Computed values

According to HSE, AlGa3Se4TeS (Pm) has a density of 4.150 g/cc, an average nearest-neighbor distance ⟨dNN⟩ of 2.379 Å, a length of lattice vector a of 7.145 Å, a lattice parameter b of 7.170 Å, a c of 11.12 Å and a lattice parameter β (conventional cell) of 90.26 degrees. At the r²SCAN level, TiPdSi (P-62m) shows a density of 6.825 g/cc, an average nearest-neighbor distance ⟨dNN⟩ of 2.509 Å, a length of lattice vector a of 6.415 Å, a c of 3.735 Å and an average distance between Si and its 9 nearest neighbours of 2.581 Å. According to rev-vdW-DF2, NiSe5SF2 (P1) has a density of 4.607 g/cc, an average nearest-neighbor distance ⟨dNN⟩ of 2.119 Å, a lattice parameter b of 7.004 Å, a c of 7.267 Å, an average distance between S and its 2 nearest neighbours of 2.246 Å and an average distance between Se and its 2 nearest neighbours of 2.367 Å. According to GGA-PBEsol, Cd6MgMnS4Se4 (P2/m) has a density of 6.103 g/cc, an average nearest-neighbor distance ⟨dNN⟩ of 2.686 Å, a length of lattice vector a of 6.690 Å, a lattice parameter b of 3.850 Å, a c of 12.85 Å and a lattice parameter β (conventional cell) of 100.1 degrees. According to r²SCAN, Hf4CrN4 (I4/m) has a density of 12.44 g/cc, an average nearest-neighbor distance ⟨dNN⟩ of 2.166 Å, a length of lattice vector a of 6.968 Å, a c of 4.520 Å and an average distance between Hf and its 5 nearest neighbours of 2.230 Å. At the r²SCAN level, CaRu2SiP (Fmm2) shows a density of 6.119 g/cc, an average nearest-neighbor distance ⟨dNN⟩ of 2.498 Å and an average distance between Ru and its 4 nearest neighbours of 2.346 Å. At the GGA-PBEsol level, Co3NiCu10 (C2) shows a density of 9.350 g/cc, an average nearest-neighbor distance ⟨dNN⟩ of 2.463 Å, a length of lattice vector a of 4.351 Å, a lattice parameter b of 17.50 Å, a c of 4.351 Å and a lattice parameter β (conventional cell) of 111.0 degrees. According to r²SCAN, Zr5Ta3Co2Ni2 (Cm) has a density of 10.02 g/cc, an average nearest-neighbor distance ⟨dNN⟩ of 2.619 Å, a length of lattice vector a of 8.999 Å, a lattice parameter b of 5.177 Å, a c of 8.782 Å and a lattice parameter β (conventional cell) of 90.57 degrees. At the GGA-PBEsol level, Ti2TaAlIr4Co8 (Fmm2) shows a density of 13.16 g/cc, an average nearest-neighbor distance ⟨dNN⟩ of 2.518 Å, a length of lattice vector a of 7.290 Å, a lattice parameter b of 7.368 Å, a c of 14.51 Å and an average distance between Ta and its 12 nearest neighbours of 2.571 Å. At the HSE level, ordered BaAl1.5Ga0.5O4 (P3) shows a density of 4.324 g/cc, an average nearest-neighbor distance ⟨dNN⟩ of 1.912 Å, a length of lattice vector a of 5.237 Å, a c of 8.945 Å, an average distance between Al and its 4 nearest neighbours of 1.749 Å and an average distance between Ga and its 4 nearest neighbours of 1.827 Å. According to r2SCAN+rVV10, MgZn2Sn5O8 (Pmm2) has a density of 5.530 g/cc, an average nearest-neighbor distance ⟨dNN⟩ of 2.058 Å, a length of lattice vector a of 5.444 Å, a lattice parameter b of 5.446 Å, a c of 8.877 Å and an average distance between Mg and its 4 nearest neighbours of 1.981 Å. According to r2SCAN+D3(BJ), Pt2PdTe3Se3 (P31m) has a density of 9.251 g/cc, an average nearest-neighbor distance ⟨dNN⟩ of 2.600 Å, a length of lattice vector a of 6.765 Å, a c of 5.056 Å, an average distance between Te and its 3 nearest neighbours of 2.650 Å and an average distance between Se and its 3 nearest neighbours of 2.584 Å. At the r²SCAN level, PdNi5Te6Se2 (R3m) shows a density of 7.416 g/cc, an average nearest-neighbor distance ⟨dNN⟩ of 2.465 Å, a length of lattice vector a of 7.429 Å, a c of 18.60 Å, an average distance between Se and its 4 nearest neighbours of 2.442 Å and an average distance between Te and its 4 nearest neighbours of 2.558 Å. At the r²SCAN level, ordered PbSnSe0.5Te0.75S0.75 (C2/m) shows a density of 6.881 g/cc, an average nearest-neighbor distance ⟨dNN⟩ of 3.032 Å, a length of lattice vector a of 15.10 Å, a lattice parameter b of 8.710 Å, a c of 8.698 Å and a lattice parameter β (conventional cell) of 125.1 degrees. According to r²SCAN, LaY5PSb5 (Cm) has a density of 5.728 g/cc, an average nearest-neighbor distance ⟨dNN⟩ of 3.006 Å, a length of lattice vector a of 7.577 Å, a lattice parameter b of 13.12 Å, a c of 7.569 Å and a lattice parameter β (conventional cell) of 109.4 degrees. At the r²SCAN level, MgZn2Cd3SeSTe4 (Cm) shows a density of 5.185 g/cc, an average nearest-neighbor distance ⟨dNN⟩ of 2.619 Å, a length of lattice vector a of 19.10 Å, a lattice parameter b of 4.404 Å, a c of 8.713 Å and a lattice parameter β (conventional cell) of 103.2 degrees. At the r²SCAN level, Cu3AgHg2Sn2S4Se4 (P1) shows a density of 6.053 g/cc, an average nearest-neighbor distance ⟨dNN⟩ of 2.406 Å, a length of lattice vector a of 7.018 Å, a lattice parameter b of 7.100 Å, a c of 8.027 Å and an average distance between Cu and its 4 nearest neighbours of 2.383 Å. At the r²SCAN level, InAl3P2Sb2 (Cm) shows a density of 3.993 g/cc, an average nearest-neighbor distance ⟨dNN⟩ of 2.465 Å, a length of lattice vector a of 13.90 Å, a lattice parameter b of 4.191 Å, a c of 7.264 Å and a lattice parameter β (conventional cell) of 99.98 degrees. At the r²SCAN level, Sc3Pd2PtSn3 (P-6) shows a density of 8.502 g/cc, an average nearest-neighbor distance ⟨dNN⟩ of 2.786 Å, a length of lattice vector a of 7.467 Å, a c of 3.636 Å, an average distance between Pt and its 9 nearest neighbours of 2.857 Å and an average distance between Pd and its 9 nearest neighbours of 2.839 Å. At the HSE level, niobium pentoxide (C2/m) shows a density of 3.573 g/cc, an average nearest-neighbor distance ⟨dNN⟩ of 1.843 Å, a length of lattice vector a of 8.447 Å, a lattice parameter b of 6.668 Å, a c of 5.717 Å and a lattice parameter β (conventional cell) of 129.9 degrees. In experiments on Nb2O5 (phase not stated), the density is 4.5 g/cm³. According to r²SCAN, In2Ag4BiSb (Amm2) has a density of 9.072 g/cc, an average nearest-neighbor distance ⟨dNN⟩ of 2.893 Å, a length of lattice vector a of 18.07 Å, a lattice parameter b of 3.751 Å, a c of 10.72 Å and an average distance between Ag and its 9 nearest neighbours of 2.987 Å. According to r²SCAN, ordered Ti3Mo0.5W0.5Si4 (Cmmm) has a density of 5.698 g/cc, an average nearest-neighbor distance ⟨dNN⟩ of 2.567 Å, a length of lattice vector a of 7.037 Å, a lattice parameter b of 8.746 Å, a c of 7.498 Å and an average distance between Mo and its 12 nearest neighbours of 2.753 Å. At the GGA-PBEsol level, NaLiBeGeSe4 (I-4) shows a density of 3.907 g/cc, an average nearest-neighbor distance ⟨dNN⟩ of 2.379 Å, a length of lattice vector a of 6.275 Å, a c of 9.229 Å, an average distance between Na and its 4 nearest neighbours of 2.833 Å and an average distance between Li and its 4 nearest neighbours of 2.642 Å. At the r²SCAN level, Pt10PbGeP2 (I4/mmm) shows a density of 17.11 g/cc, an average nearest-neighbor distance ⟨dNN⟩ of 2.530 Å, a length of lattice vector a of 5.573 Å, a c of 14.33 Å, an average distance between Pb and its 12 nearest neighbours of 2.890 Å and an average distance between Ge and its 12 nearest neighbours of 2.869 Å. At the r²SCAN level, Hf8Ti4Os3Ru (I4/mmm) shows a density of 12.94 g/cc, an average nearest-neighbor distance ⟨dNN⟩ of 2.839 Å, a length of lattice vector a of 6.445 Å, a c of 14.16 Å, an average distance between Ru and its 8 nearest neighbours of 2.792 Å and an average distance between Os and its 8 nearest neighbours of 2.793 Å. According to GGA-PBEsol, Sc8SnGe3Se4 (R-3m) has a density of 5.096 g/cc, an average nearest-neighbor distance ⟨dNN⟩ of 2.717 Å, a length of lattice vector a of 7.692 Å, a c of 19.31 Å, an average distance between Ge and its 6 nearest neighbours of 2.706 Å and an average distance between Sn and its 6 nearest neighbours of 2.791 Å. At the r²SCAN level, ordered Na0.5Li0.5RuO2 (Fdd2) shows a density of 6.600 g/cc, an average nearest-neighbor distance ⟨dNN⟩ of 1.990 Å, a length of lattice vector a of 10.19 Å, a lattice parameter b of 10.50 Å, a c of 5.573 Å and an average distance between Li and its 6 nearest neighbours of 2.092 Å. According to r²SCAN, In8Bi3P5 (C2) has a density of 5.568 g/cc, an average nearest-neighbor distance ⟨dNN⟩ of 2.628 Å, a length of lattice vector a of 13.90 Å, a lattice parameter b of 10.63 Å, a c of 8.813 Å and a lattice parameter β (conventional cell) of 128.8 degrees. At the r²SCAN level, NbMoCo2Si2 (Pmn2_1) shows a density of 7.870 g/cc, an average nearest-neighbor distance ⟨dNN⟩ of 2.362 Å, a length of lattice vector a of 3.585 Å, a lattice parameter b of 6.138 Å, a c of 6.959 Å and an average distance between Nb and its 11 nearest neighbours of 2.712 Å. According to r²SCAN, Sc3InSi4O14 (R-3m) has a density of 4.778 g/cc, an average nearest-neighbor distance ⟨dNN⟩ of 1.849 Å, a length of lattice vector a of 6.619 Å, a c of 16.11 Å, an average distance between In and its 2 nearest neighbours of 2.048 Å and an average distance between Sc and its 2 nearest neighbours of 2.014 Å. At the r²SCAN level, ordered Ba0.5Sr1.5CuO3 (C2) shows a density of 5.671 g/cc, an average nearest-neighbor distance ⟨dNN⟩ of 2.151 Å, a length of lattice vector a of 5.370 Å, a lattice parameter b of 12.73 Å, a c of 5.368 Å and a lattice parameter β (conventional cell) of 95.90 degrees. At the HSE level, ScInGa2O6 (Imm2) shows a density of 5.833 g/cc, an average nearest-neighbor distance ⟨dNN⟩ of 1.976 Å, a length of lattice vector a of 3.297 Å, a lattice parameter b of 23.83 Å, a c of 5.728 Å and an average distance between In and its 6 nearest neighbours of 2.185 Å.